Simulation summary

At the HSE06 on r2SCAN geometries level, a Zn atom (bonded to 4 O at 1.94 to 2.04 Å) in amorphous In-Ga-Zn oxide (In:Ga:Zn = 1:3:2) (defect-free, quenched sample 8) (remark: such values missed their lab check; a learned potential made the glass) shows a ⁶⁷Zn quadrupolar coupling constant C_Q of 14.5 MHz.

According to DFT (r2SCAN), a Zn atom (bonded to 4 O at 1.93 to 2.10 Å) in amorphous In-Zn-O with In:Zn = 1:3 (non-defective cell, melt-quench realization 7) (remark: such values missed their lab check; a learned potential made the glass) has a ⁶⁷Zn quadrupolar coupling constant C_Q of -22.6 MHz and an electric field gradient asymmetry parameter of 0.75.

At the HSE06 on r2SCAN geometries level, a Zn atom (bonded to 4 O at 1.94 to 2.08 Å) in amorphous In-Zn oxide (In:Zn = 2:1) (defect-free, quenched sample 4) (remark: such values missed their lab check; a learned potential made the glass; the sign means little, as η is near 1) shows a ⁶⁷Zn quadrupolar coupling constant C_Q of 18.6 MHz.

According to HSE06 on r2SCAN geometries, a Zn atom (bonded to 5 O; to 4 O without the defect; 3.78 Å from the defect) at an O vacancy holding two H (charge 0; as two H on metals; the missing O was bonded to 2 In and 2 Zn; nearest metals In at 2.1 Å, Zn at 2.3 Å, In at 2.4 Å, Zn at 2.6 Å and Zn at 3.7 Å) in a-InGaZnO (In:Ga:Zn = 5:1:3) (remark: such values missed their lab check; a learned potential made the glass) has a ⁶⁷Zn quadrupolar coupling constant C_Q of -17.5 MHz.

According to DFT (r2SCAN), a Zn atom (bonded to 4 O; 2.78 Å from the defect) at interstitial H (charge -1; as H on metal; nearest metals Zn at 1.7 Å, In at 1.9 Å, Zn at 2.7 Å, Zn at 2.8 Å and Zn at 3.0 Å) in amorphous In-Zn-O with In:Zn = 1:5 (remark: such values missed their lab check; a learned potential made the glass; usually not the lowest form at this charge; includes a lasting rearrangement of the glass) has a ⁶⁷Zn quadrupolar coupling constant C_Q of -18.9 MHz and an electric field gradient asymmetry parameter of 0.45.

According to HSE06 on r2SCAN geometries, a Zn atom (bonded to 4 O; 3.57 Å from the defect) at interstitial H (charge -1; as a hydroxyl; nearest metals Zn at 2.2 Å, Zn at 2.5 Å, Ga at 2.7 Å, Ga at 2.8 Å and Ga at 3.0 Å) in amorphous Ga-Zn oxide (Ga:Zn = 1:1) (remark: such values missed their lab check; a learned potential made the glass; metals trap two of the electrons) has a ⁶⁷Zn quadrupolar coupling constant C_Q of 24.0 MHz.

According to DFT (r2SCAN), a Zn atom (bonded to 4 O; 3.35 Å from the defect) at an O vacancy holding two H (charge +2; as one H on metal and a hydroxyl; the missing O was bonded to 4 In; nearest metals In at 2.2 Å, In at 2.2 Å, In at 2.5 Å, Zn at 3.0 Å and In at 3.1 Å) in a-InGaZnO (In:Ga:Zn = 2:1:3) (remark: such values missed their lab check; a learned potential made the glass; includes a lasting rearrangement of the glass) has a ⁶⁷Zn quadrupolar coupling constant C_Q of 20.3 MHz and an electric field gradient asymmetry parameter of 0.60.

At the LAK on r2SCAN geometries level, a Zn atom (neighbours O at 1.92, 2.00 and 2.12 Å; H at 1.63 Å; nearest metal Ga at 2.93 Å; 1.64 Å from the defect) at an O vacancy with one H 3.8 Å away (charge -1; as H on metal; the missing O was bonded to 1 In, 1 Ga and 2 Zn; the metals nearest to the vacant site are Zn at 1.6 Å, In at 1.6 Å, Zn at 2.1 Å, Zn at 2.4 Å and Ga at 2.9 Å) in a-InGaZnO (In:Ga:Zn = 1:1:4) (remark: such values missed their lab check; a learned potential made the glass; it may ionize in a larger cell; metals trap two of the electrons, and in HSE06 such forms are almost never as stable as charge +1; the sign means little, as η is near 1) shows a ⁶⁷Zn quadrupolar coupling constant C_Q of 24.4 MHz and an electric field gradient asymmetry parameter of 0.88.

At the DFT (r2SCAN) level, a Zn atom (bonded to 4 O; 3.26 Å from the defect) at interstitial H (charge -1; as H on metal; nearest metals Ga at 1.7 Å, Zn at 1.7 Å, Ga at 2.6 Å, Zn at 2.9 Å and Zn at 3.3 Å) in amorphous Ga-Zn oxide (Ga:Zn = 1:2) (remark: such values missed their lab check; a learned potential made the glass; usually not the lowest form at this charge; the sign means little, as η is near 1) shows a ⁶⁷Zn quadrupolar coupling constant C_Q of -11.5 MHz and an electric field gradient asymmetry parameter of 0.97.

At the DFT (r2SCAN) level, a Zn atom (bonded to 4 O at 1.90 to 2.19 Å) in a-InGaZnO (In:Ga:Zn = 1:4:1) (non-defective cell, melt-quench realization 7) (remark: such values missed their lab check; a learned potential made the glass) shows a ⁶⁷Zn quadrupolar coupling constant C_Q of 37.4 MHz and an electric field gradient asymmetry parameter of 0.41.

At the LAK on r2SCAN geometries level, a Zn atom (bonded to 4 O; to 5 O without the defect; 2.68 Å from the defect) at an O vacancy holding one H (charge +1; as H on metal; the missing O was bonded to 3 In and 2 Zn; nearest metals Zn at 1.9 Å, In at 2.1 Å, In at 2.5 Å, In at 2.7 Å and Zn at 2.7 Å) in amorphous In-Zn oxide (In:Zn = 1:2) (remark: such values missed their lab check; a learned potential made the glass) shows a ⁶⁷Zn quadrupolar coupling constant C_Q of 10.1 MHz.

According to LAK on r2SCAN geometries, a Zn atom (bonded to 4 O; 3.05 Å from the defect) at interstitial H (charge -1; as H on metal; nearest metals Zn at 1.7 Å, Zn at 1.7 Å, Zn at 3.1 Å, Zn at 3.1 Å and Zn at 3.3 Å) in amorphous In-Ga-Zn oxide (In:Ga:Zn = 1:3:6) (remark: such values missed their lab check; a learned potential made the glass; usually not the lowest form at this charge) has a ⁶⁷Zn quadrupolar coupling constant C_Q of 19.9 MHz.

At the DFT (r2SCAN) level, a Zn atom (bonded to 4 O; 3.06 Å from the defect) at interstitial H (charge +1; as a hydroxyl; nearest metals Zn at 2.3 Å, Zn at 2.3 Å, Zn at 2.5 Å, Zn at 2.6 Å and Zn at 2.6 Å) in amorphous Ga-Zn-O with Ga:Zn = 1:5 (remark: such values missed their lab check; a learned potential made the glass) shows a ⁶⁷Zn quadrupolar coupling constant C_Q of 15.8 MHz and an electric field gradient asymmetry parameter of 0.84.

According to LAK on r2SCAN geometries, a Zn atom (bonded to 4 O; to 5 O without the defect; 3.11 Å from the defect) at interstitial H (charge -1; as a hydroxyl; nearest metals Ga at 2.3 Å, Zn at 2.4 Å, In at 2.9 Å, Zn at 3.1 Å and In at 3.3 Å) in a-InGaZnO (In:Ga:Zn = 2:1:2) (remark: such values missed their lab check; a learned potential made the glass; the structure isn't a minimum in HSE06; metals trap two of the electrons, and in HSE06 such forms are almost never as stable as charge +1; includes a lasting rearrangement of the glass) has a ⁶⁷Zn quadrupolar coupling constant C_Q of 21.5 MHz.

According to DFT (r2SCAN), a Zn atom (bonded to 4 O; 2.94 Å from the defect) at an O vacancy holding two H (charge 0; as two H on metals; the missing O was bonded to 3 Ga; nearest metals Ga at 1.7 Å, Ga at 1.9 Å, Ga at 2.0 Å, Ga at 3.2 Å and Zn at 3.2 Å) in amorphous Ga-Zn-O with Ga:Zn = 5:1 (remark: such values missed their lab check; a learned potential made the glass; includes a lasting rearrangement of the glass) has a ⁶⁷Zn quadrupolar coupling constant C_Q of -13.3 MHz and an electric field gradient asymmetry parameter of 0.68.

At the HSE06 on r2SCAN geometries level, a Zn atom (neighbours O at 1.94, 2.00 and 2.00 Å; H at 1.61 Å; nearest metal Ga at 2.81 Å; 1.61 Å from the defect) at an O vacancy with one H 2.2 Å away (charge -1; as H on metal; the missing O was bonded to 1 In, 1 Ga and 1 Zn; the metals nearest to the vacant site are In at 1.6 Å, Ga at 1.7 Å, Zn at 2.5 Å, Zn at 2.7 Å and Ga at 3.7 Å) in amorphous InGaZnO4 (remark: such values missed their lab check; a learned potential made the glass; metals trap two of the electrons, and in HSE06 such forms are almost never as stable as charge +1) shows a ⁶⁷Zn quadrupolar coupling constant C_Q of 17.9 MHz and an electric field gradient asymmetry parameter of 0.72.

At the HSE06 on r2SCAN geometries level, a Zn atom (bonded to 4 O at 1.89 to 2.15 Å) in amorphous In-Zn-O with In:Zn = 5:1 (non-defective cell, melt-quench realization 5) (remark: such values missed their lab check; a learned potential made the glass) shows a ⁶⁷Zn quadrupolar coupling constant C_Q of 24.1 MHz.

At the LAK on r2SCAN geometries level, a Zn atom (bonded to 5 O; 2.94 Å from the defect) at an O vacancy holding one H (charge +1; as H on metal; the missing O was bonded to 2 In and 2 Ga; nearest metals In at 2.1 Å, Ga at 2.2 Å, Ga at 2.4 Å, In at 2.5 Å and Zn at 2.9 Å) in amorphous In-Ga-Zn oxide (In:Ga:Zn = 2:3:1) (remark: such values missed their lab check; a learned potential made the glass; the sign means little, as η is near 1) shows a ⁶⁷Zn quadrupolar coupling constant C_Q of 10.3 MHz.

According to DFT (r2SCAN), a Zn atom (bonded to 5 O; 3.04 Å from the defect) at interstitial H (charge -1; as H on metal; nearest metals Ga at 1.7 Å, Ga at 1.8 Å, Zn at 2.7 Å, Zn at 3.0 Å and Ga at 3.1 Å) in amorphous Ga-Zn-O with Ga:Zn = 2:1 (remark: such values missed their lab check; a learned potential made the glass; usually not the lowest form at this charge) has a ⁶⁷Zn quadrupolar coupling constant C_Q of 39.5 MHz and an electric field gradient asymmetry parameter of 0.86.

According to DFT (r2SCAN), a Zn atom (bonded to 4 O at 1.91 to 2.01 Å) in amorphous In-Ga-Zn oxide (In:Ga:Zn = 1:1:2) (defect-free, quenched sample 8) (remark: such values missed their lab check; a learned potential made the glass) has a ⁶⁷Zn quadrupolar coupling constant C_Q of 43.3 MHz and an electric field gradient asymmetry parameter of 0.10.

According to DFT (r2SCAN), a Zn atom (bonded to 4 O at 1.91 to 2.05 Å) in amorphous In-Zn-O with In:Zn = 1:1 (non-defective cell, melt-quench realization 7) (remark: such values missed their lab check; a learned potential made the glass) has a ⁶⁷Zn quadrupolar coupling constant C_Q of 26.2 MHz and an electric field gradient asymmetry parameter of 0.71.

According to HSE06 on r2SCAN geometries, a Zn atom (bonded to 4 O at 1.93 to 2.04 Å) (the lower in coupling of 2 such) in a-InGaZnO (In:Ga:Zn = 1:2:1) (non-defective cell, melt-quench realization 5) (remark: such values missed their lab check; a learned potential made the glass) has a ⁶⁷Zn quadrupolar coupling constant C_Q of 13.2 MHz.